DFT results

formula, symmetry, functional, result
Ca1 Fe2 O12 Si4, "C2, no. 5", r2SCAN+U, mean phonon frequency (Ca) 223 cm-1; mean phonon frequency (Fe) 256 cm-1; mean phonon frequency (Si) 585 cm-1; mean phonon frequency (O) 513 cm-1
CaCu4Al, Cmmm, DFT-r2SCAN, plasma energy (a) 5.6 eV; plasma energy (b) 7.1 eV; plasma energy (c) 7.7 eV